Computed values

## clean (0001) surface of ruthenium, surface Ru atom (bonded to 9 Ru, and to N and Hf of the adsorbate; 0.2 Å above the adsorbate-free surface's top heavy atom) beside intact adsorbed Hf(NMe2)4, coverage 0.99 per nm²
PBEsol ΔSCF on r²SCAN+rVV10 geometries results
remark: its lab check passed, but had no case like this
E_B(Ru 3d5/2) (E_F = 0, calibrated to one experimental line): 279.79 eV
Ru 3d5/2 binding energy shift relative to the substrate peak: -0.21 eV